Computed values

When Y4Ir7Pb6 in Im-3m (+1% uniaxial strain along [001], other dimensions held) is calculated with r2SCAN, the mean nearest-neighbour (NN) spacing is 2.862 angstrom, the minimum first-shell coordination distance d_min of Ir is 2.773 angstrom and the largest Ir–ligand distance in the first coordination shell is 3.155 angstrom.

We ran r2SCAN on O6Sn2Ti in P-31m (cell parameters taken from ZrSn2O6) and found that its mean nearest-neighbour (NN) spacing is 2.072 angstrom and its ⟨dNN⟩ (Ti site, 6-fold coordination) is 2.060 angstrom.

When PdSn in Pnma (+1.5% uniaxial strain along [100], other dimensions held) is calculated with r2SCAN, the mean nearest-neighbour (NN) spacing is 2.679 angstrom, the minimum first-shell coordination distance d_min of Sn is 2.679 angstrom and the largest Sn–ligand distance in the first coordination shell is 2.828 angstrom.

When IrN2 in P21/c (-2.25% biaxial strain in the (100) plane, other dimensions held) is calculated with HSE06, the mean nearest-neighbour (NN) spacing is 1.595 angstrom, the minimum first-shell coordination distance d_min of Ir is 1.992 angstrom and the largest Ir–ligand distance in the first coordination shell is 2.062 angstrom.

We ran r2SCAN on AuZn5 in P21/m (-2.25% biaxial strain in the (010) plane, other dimensions held) and found that its mean nearest-neighbour (NN) spacing is 2.573 angstrom, its minimum first-shell coordination distance d_min of Zn is 2.537 angstrom and its largest Zn–ligand distance in the first coordination shell is 2.959 angstrom.

We ran r2SCAN on BNTi2 in Cmcm (+3% [010] uniaxial strain, lateral dimensions fixed) and found that its mean nearest-neighbour (NN) spacing is 1.984 angstrom, its minimum first-shell coordination distance d_min of Ti is 2.052 angstrom and its largest Ti–ligand distance in the first coordination shell is 2.179 angstrom.

When C2H8FN4O4P in Cc (-1.5% uniaxial strain along [001], other dimensions held) is calculated with HSE06+D3, the mean nearest-neighbour (NN) spacing is 1.151 angstrom, the minimum first-shell coordination distance d_min of F is 1.572 angstrom and the largest F–ligand distance in the first coordination shell is 1.572 angstrom.

We ran r2SCAN on Cr2O8Sr3 in R-3m (+1.5% [0001] uniaxial strain, lateral dimensions fixed) and found that its mean nearest-neighbour (NN) spacing is 1.894 angstrom, its minimum first-shell coordination distance d_min of O is 1.698 angstrom and its largest O–ligand distance in the first coordination shell is 1.714 angstrom.